At the DFT-LDA level, the (100) surface of In2AlAs2Sb (Imm2) (4.4 Å film) shows a conduction band minimum below the vacuum level of 3.93 eV.
According to DFT (PBEsol), a (0 1 0) slab of orthorhombic Au2O3 (Fdd2, no. 43) (9.6 Å film) has an ionization potential of 6.56 eV.
According to DFT (PBEsol), substitutional Cu on the Li site in hexagonal NaLiHg (P-6m2, no. 187) (1 in 12) (remark: doubtful: it includes the strain energy of another functional's geometry) has a substitution energy of 0.71 eV.
At the SevenNet-l3i5 (machine-learned potential) level, a neutral Zn vacancy in BaZnAsF (P4/nmm) (32-atom cell, from the pure elements) shows an E_form of 1.16 eV.
According to PBE+D3, cubic KRb3Cd4Cl12 (Im-3m, no. 229) has a computed VBM–CBM gap of 1.76 eV.
At the DFT (PBEsol) level, a (1 1 0) slab of tetragonal NiW (P4/mmm, no. 123) (5.6 Å film) shows an average nearest-neighbor distance ⟨dNN⟩ of 2.547 Å, a film thickness (nucleus to nucleus) of 3.645 Å and a shortest nearest-neighbor distance of 2.519 Å.
According to MACE-MPA-0+D3(BJ) (machine-learned potential), orthorhombic Cd4Hg4SSeTe6 (Pmm2, no. 25) has an arithmetic mean of the Voigt and Reuss shear moduli of 12.20 GPa, a polycrystalline Young's modulus (Hill) of 33.29 GPa, a highest Γ-point phonon frequency of the simulation cell of 248.4 cm-1, a mixing energy relative to Cd8SSeTe6 and Hg8SSeTe6 in the Pmm2 structure of 1.958 meV per atom, a polycrystalline Poisson's ratio ν (Hill average) of 0.364 and a polycrystalline P-wave velocity of 2.925 km/s.
According to DFT (PBE), a (11-20) slab of 4H-ZnS (7.6 Å film) has a computed VBM–CBM gap of 3.12 eV. In experiments on bulk ZnS (4H, P63mc), the band gap is 3.85 eV.
According to PBE+D3(BJ), Br substituting for Te in Ga2TeSe (P-6m2) (1 in 8) has a substitution energy of -0.15 eV.
At the DFT (PBEsol) level, a neutral vacant Ti site (4-fold site) in a sheet of Ti2N2FBr (24-atom cell) (remark: doubtful) shows an ionization potential of 7.49 eV.
According to PET-OMat-S (machine-learned potential), Ga3AlAs3Sb (Pmm2) has a mean atomic volume of 25.2 Å^3/atom.
According to DFT (PBEsol), substitutional F on the O site (next to 1 Nb and 2 V) in orthorhombic VNbO4 (Imm2, no. 44) (6.25% F) has a unit cell dimension a of 3.940 Å, a b of 6.067 Å, a unit-cell parameter c of 8.952 Å, an average distance from the dopant site to its 3 nearest neighbors of 2.131 Å and an atomic volume change ΔΩ/Ω0 of 1.603 %.
According to r2SCAN meta-GGA, an ultrathin sheet of ZrPt2Se2S4 has an average nearest-neighbor distance ⟨dNN⟩ of 2.435 Å, a thickness excluding van der Waals radii of 2.911 Å, a unit cell dimension a of 6.172 Å, a b of 10.66 Å, a mean interatomic distance between zirconium and its 6 nearest neighbouring atoms of 2.626 Å and a mean interatomic distance between platinum and its 6 nearest neighbouring atoms of 2.446 Å.
At the optB88-vdW level, LiC6 (P6/mmm) shows a N(E) within ~0.2 eV of EF of 0.156 states/eV per atom.
At the r2SCAN+rVV10 level, a neutral vacant Na site in hexagonal Na2ThF6 (P-62m, no. 189) (27-atom cell, from the pure elements) (remark: doubtful: it includes the strain energy of another functional's geometry) shows an E_form of 7.30 eV.
At the DFT (PBEsol) level, TaPt3 (Pmmn) shows a N(E) within ~0.4 eV of EF of 0.539 states/eV per atom.